methylated amorphous SiO2 with 2.8 Si-CH3/nm² and 1.4 OH/nm² (model of SiOCH), reaction OH* + AcOH → OAc* + H2O (AcOH = acetic acid), A = 1.45 nm², P = 10 Pa by transition-state theory on optB88-vdW//r2SCAN+rVV10 (remark: not checked against measurements; a lower, reacted state exists; one patch of a glass that a learned potential made; the slab may have a lower form) -> Arrhenius desorption energy E_des of the gaseous product, T = 250 °C 0.28 eV, common logarithm of k_des in s⁻¹ for the volatile product at 250 °C 12.4
NH3 adsorbed on Ru(0001) with a precoverage of 9.8 NH nm⁻², lateral cell area: 1.02 nm² by rev-vdW-DF2 (remark: this method missed its lab check on clean surfaces; the layer rearranges into a higher form than its reference, and a lower one may exist) -> chemisorption or physisorption energy (negative if bound) -0.51 eV, shift in adsorption energy vs. the clean surface (positive if weaker) 0.68 eV